Computed values

Within hybrid DFT (HSE06), an Y dopant on a Sn site (YSn) in rutile O2Sn in P42/mnm (charge +1, spin 1, about C2v symmetry, nucleus: Sn with 6 O at 2.00 to 2.16 Å, 2.16 Å from the atom with the most spin, mean of 2 alike) (remark: the isotropic part lacks core polarization) is found to have an isotropic ¹¹⁹Sn hyperfine coupling constant A_iso of 62.1 MHz and an axial component b of the tin-119 hyperfine tensor (A∥ = A_iso + 2b) of 2.35 MHz.

HF2⁻-mediated Si–N bond breaking in the Si(NH2)2(OH)-NHSiH3 cluster model of silicon nitride in water (microsolvated by 4 extra waters, 1 mol/L etchant, associative route) was studied in ωB97M-V/C-PCM//B3LYP-D4 (remark: this method missed its lab check; the change with temperature is unreliable; probably overstates the barrier, as another protonated group would leave first; ωB97M-V's Si-N barriers are far below those from measured etch rates), where its log₁₀(k_TST/s⁻¹) per bond (80 °C, [etchant] = 1 M) equals 1.9.

A Sb dopant on an Al site (SbAl) in rhombohedral perovskite AlLaO3 (total magnetic moment 1 μB for q = +1 and 0 μB for q = 0) was studied in DFT (r2SCAN) (remark: one charge is never the lowest (negative U); such values missed their lab check), where its structural relaxation energy of the q = +1 state from the atomic positions of the q = 0 state equals 1.41 eV, its dimensionless Huang–Rhys coupling constant S for the defect relaxing in charge state +1 from its charge 0 geometry equals 58, its 1D effective phonon energy ħΩ, charge +1, +1/0 CCD equals 20 meV, its 1D effective phonon energy ħΩ, charge 0, +1/0 CCD equals 36 meV and its FWHM at 0 K of the luminescence from hole capture by a centre of charge 0 equals 0.54 eV.

Within r²SCAN on r²SCAN+rVV10 geometries, reacted Br2 (split into 2 × Br (on Si)) on Si(111), with one H on each top Si atom (coverage 0.87 per nm²) (remark: other products may be lower) is found to have a vacuum level (VL) shift due to the adsorbate, referenced to the adsorbate-free surface of 0.36 eV.

Within r²SCAN+rVV10//rev-vdW-DF2, the reaction HI* → H* + I* on Ru(0001) precovered with 1.3 cod per nm² (1.59 nm² cell, cod: 1,5-cyclooctadiene) (remark: the same calculation in rev-vdW-DF2 missed its lab check on clean surfaces' barriers; the clean surface's value is doubtful; the saddle is mainly another motion than the bond's breaking; the clean surface's cell may differ in width) is found to have a transition-state energy relative to that on the clean surface, both referenced to the gas phase of 0.25 eV.

A C atom (in C12H30N4W; bonded to 3 H and C; 2.4 Å above the adsorbate-free surface's top heavy atom; one of 3 alike) of reacted W(NtBu)2(NMe2)2 (turned into C12H31N4OW (with OH from the slab, on Hf and O)) on hydroxyl-covered monoclinic HfO2(-111) with OH densities of 2.3 nm⁻² (terminal) and 2.3 nm⁻² (bridging) (coverage 0.57 × 10¹⁴ cm⁻²) was studied in r²SCAN+rVV10 (remark: other products may be lower), where its bonded C–H distance equals 1.09 Å and its r(C-C) equals 1.54 Å.

a Ga dangling bond with three N back-bonds and added NH2 near the Si3N4 interface on the polar faces of GaN (0.6 Å deep in GaN, interface 1, Ga-face (0001) GaN/Si3N4) was studied in DFT (r2SCAN) (remark: one site in one model; the defect moves or rebonds away from this site; the site was built around H, so may be tight; a lower structure may be missing; the passivant also bonds to other atoms; its depth differs with its charge; not checked against measurements), where its E_b (positive = bound) vs. free NH2 radical, E_F = E_CBM of GaN equals 3.86 eV.

Within ωB97M-V/C-PCM//B3LYP-D4, Ge(GeH3)(SiH3)2-H + H2O (aqueous Ge-H cleavage, SiGe cluster model) (direct mechanism in pure water, no adduct, 3 extra explicit H2O) (remark: this method missed its lab check) is found to have a ΔG of the reactant complex vs. separated reactants (25 °C) of 33.3 kJ/mol, a relative Gibbs free energy of the TS for Ge–O formation, Ge–H cleavage and H transfer at 25 °C (separated reactants = 0) of 218.5 kJ/mol and a relative Gibbs energy of the post-reaction complex (25 °C, separated reactants as zero) of 33.9 kJ/mol.

Within hybrid DFT (HSE06), W on Ge's site in rutile GeO2 in P42/mnm (net spin 0 μB at charge +2 and 1 μB at charge +1) is found to have a mass-weighted displacement ΔQ between charge states +2 and +1 of 1.20 amu^½ Å and a maximum atomic displacement between charge states +2 and +1 of 0.08 Å.

The etch step *AlF + HCl(g) → *AlF-Cl + H (on 1 N), where Cl is shared with Al (HCl splitting its H-Cl bond) on AlN(0001), with three F for every four top Al atoms (at a site with one Al that starts bonded to F at 1.67, N at 1.91, N at 1.93 and N at 1.93 Å, 1.00 nm² cell) was studied in r²SCAN+rVV10 (remark: not checked against measurements; a higher saddle may lie on the way; a lower path may exist; the molecule first splits at other atoms; the polar slab has an unscreened field; the product isn't quite the equation's; the saddle covers only a later part of the step; the saddle covers only part of the step), where its reverse activation energy from an intermediate equals 1.18 eV.

N2/NiAl(100) (Al-terminated) was studied in r²SCAN+rVV10//rev-vdW-DF2 (remark: the same calculation in rev-vdW-DF2 missed its lab check on binding energies), where its ΔG of adsorption at 200 °C and a pressure of 10 Pa, harmonic adsorbate model equals 0.11 eV, its ΔG of adsorption at 300 °C and a pressure of 10 Pa, harmonic adsorbate model equals 0.36 eV and its ΔG of adsorption at 400 °C and a pressure of 10 Pa, harmonic adsorbate model equals 0.61 eV.

Si–O bond cleavage in SiH3-OH via acid hydrolysis with H3O⁺ in water (microsolvated by 3 extra waters, 1 mol/L etchant, associative route) was studied in ωB97M-V/C-PCM//B3LYP-D4 (remark: this method missed its lab check; probably too high, as the hydronium must stay beside the bond), where its Gibbs free energy of activation ΔG‡ at 25 °C for the greatest climb from the reactants or any previously reached minimum equals 41.3 kJ/mol and its log₁₀(k_TST/s⁻¹) per bond (25 °C, [etchant] = 1 M) equals 5.6.

S bound to the Ti vacancy in Al3Ti in I4/mmm (S coordinated by 3 Ti and 9 Al, one Al displaced from its site onto the Ti sublattice, vacancy formation energy included, S referenced to S2 gas and removed Ti to elemental Ti) was studied in PBEsol on rescaled r²SCAN geometries (remark: not checked against measurements), where its dissolution energy neglecting zero-point vibrations equals 0.83 eV and its solution energy E_sol with r²SCAN ZPE equals 0.85 eV.

The band of the antisymmetric C-H stretch of CH3 bonded to Ga (2 modes per cell) at the reacting site after the step AlMe2* → AlMe* + Me* (earlier: AlMe3 monomer dissociates at its bond to Me) on bare amorphous InGaZnO4 (simulation cell of 1.2 nm²) was studied in rev-vdW-DF2 (remark: one small patch, and a learned potential made the glass; the product may have lower forms), where its mean internuclear distance r of the bonds taking part in the stretch equals 1.100 Å.

Within DFT (r2SCAN), an Al dopant on a Si site adjacent to a vanadium dopant on a Si site in 4H-CSi (4H polytype, charge 0, on the Si site with 4 C at 1.89 to 1.90 Å and the Si site with 4 C at 1.88 to 1.89 Å, atom: Al with 4 C at 1.96 to 2.03 Å, part of the defect) is found to have a net Bader charge on Al in the ground state of 2.29 e.

Within r²SCAN on HSE06 geometries, a Mg dopant on a Hf site adjacent to a W dopant on a Hf site (MgHf–WHf) in ordered Hf0.5Zr0.5O2 in Pc (polar orthorhombic phase, Hf and Zr in alternate (001) planes, charge -2, spin 1, about C1 symmetry, nucleus: Hf with 7 O at 2.05 to 2.25 Å, 3.53 Å from the atom with the most spin) (remark: hardly checked against measurements for such a metal; the isotropic part lacks core polarization) is found to have an A_iso(¹⁷⁷Hf) of 3.90 MHz and a ¹⁷⁷Hf anisotropic hyperfine parameter b (A∥ = a + 2b) of 0.26 MHz.

Within HSE06 on r²SCAN geometries, an In atom (bonded to 5 O; to 6 O without the defect; 2.31 Å from the defect) at an O vacancy (charge 0; the missing O was bonded to 4 In; nearest metals In at 1.7 Å, In at 1.9 Å, In at 2.3 Å, In at 2.4 Å and Ga at 3.5 Å) in amorphous In-Ga-O with In:Ga = 2:1 (remark: such values missed their lab check, which had only other elements; a learned potential made the glass; it may ionize in a larger cell) is found to have a ¹¹⁵In NQCC (C_Q) of 194 MHz.

The reaction Ga* + 3 HCl(g) + en(g) → Ga vacancy holding 3 H + GaCl3(en)(g) (en = ethylenediamine) at a top Ga atom (originally bonded to 3 O) on clean β-Ga2O3(010) (cell area 1.37 nm²) was studied in HSE06-D3(BJ)//r²SCAN+rVV10 (remark: not checked against measurements; the surface is metastable, as it has a lower form), where its total reaction energy per atom removed equals -5.61 eV.

The band of the symmetric C-H stretch of CH3 bonded to O (the higher in wavenumber of 2 such; one mode per cell) at the reacting site after the step O-H* + O-Hf(OMe)3* → (O)2Hf(OMe)2* + MeOH (earlier: Hf(OMe)4 monomer binds at O-H and loses OMe as MeOH) on amorphous SiO2 with 4.1 OH per nm² (1.5 nm² cell) was studied in DFT-PBEsol (remark: not checked against measurements; one small patch, and a learned potential made the glass; the product may have lower forms; rough, from few k-points), where its IR band intensity per simulation cell (sum over both field directions parallel to the surface) equals 33 km/mol.

Within r²SCAN on HSE06 geometries, a N dopant on an O site adjacent to a N dopant on an O site (NO–NO) in monoclinic O2Zr (charge +3, spin 1/2, on the O site with 3 Zr at a mean 2.09 Å and the O site with 3 Zr at a mean 2.09 Å, about C1 symmetry, nucleus: O with 4 Zr at 2.13 to 2.33 Å, 2.83 Å from the atom with the most spin) is found to have a quadrupolar coupling constant χ of oxygen-17 of 0.86 MHz and an atomic spin population (Voronoi partitioning) of 0.017 electrons.

Within r²SCAN with HSE06 band edges, a Mo dopant on a Si site (MoSi) in CN4Si2 in Aea2 (remark: less sure for a partly filled d or f shell; an unsure finite-size correction; the carriers may be the host's own; a charge may not be stable; the host's gap may be too narrow) is found to have a (-3/-2) level relative to the valence band maximum of 5.32 eV and a (-3/-2) level's depth below the conduction band minimum of 0.46 eV.

Within hybrid DFT (HSE06), a Sn dopant on an As site (SnAs) in ordered In0.25Al0.75As in P-43m (ordered alloy) (remark: not checked against measurements) is found to have a zero-phonon line energy E_ZPL for capture of an electron by the defect with charge 0 of 1.44 eV, a lattice relaxation energy for electron capture by the 0 charge state of 0.29 eV, a ⟨ħω⟩ (e⁻ capture, initial q = 0) of 25 meV, a Huang–Rhys factor S (lower bound, electron capture, q = 0) of 11.5, a classical nonradiative multiphonon (NMP) barrier for electron capture in charge state 0 of 1.13 eV and an emission peak energy for radiative electron capture in charge state 0 of 1.15 eV.

Within DFT (r2SCAN), an O atom (bonded to 1 In and 2 Ga; 3.62 Å from the defect) at an O vacancy holding two H (charge 0; as two H on metals; the missing O was bonded to 3 Ga; nearest metals Ga at 1.9 Å, Ga at 1.9 Å, Ga at 2.1 Å, Ga at 3.1 Å and Ga at 3.6 Å) in amorphous In-Ga oxide (In:Ga = 1:5) (remark: not checked against measurements; a learned potential made the glass; with the core hole its sign may differ) is found to have an O 1s XPS binding energy shift (initial-state approximation) referenced to the mean of all O sites in the defect-free film of -0.25 eV and an O 1s binding energy shift in the initial-state approximation, relative to the same atom without the defect of 0.01 eV.

The adsorbed product of the step N-SiH(NMe2)2* + N2H4 → N-SiH(NMe2)(NHNH2)* + HNMe2 (earlier: SiH(NMe2)3 binds at N-H and loses NMe2 as HNMe2) on (0001) surface of β-Si3N4 with NH2 and NH coverages of 6.0 and 6.0 nm⁻² (coverage 0.67 × 10¹⁴ cm⁻²) was studied in r²SCAN on r²SCAN+rVV10 geometries (remark: the product may have lower forms), where its vacuum level (VL) shift due to the adsorbate, referenced to the adsorbate-free surface equals 0.20 eV.